Calculated properties

Q: What does DFT-r2SCAN give for Ge at the Σ5 (001) twist GB in fcc Rh (solute swapped for a Rh atom 1.1 Å from the plane of the boundary, one per 0.72 nm² of boundary area) (remark: this method missed its lab check)?
A: The segregation energy from a substitutional site in bulk Rh (negative if bound) is -0.56 eV.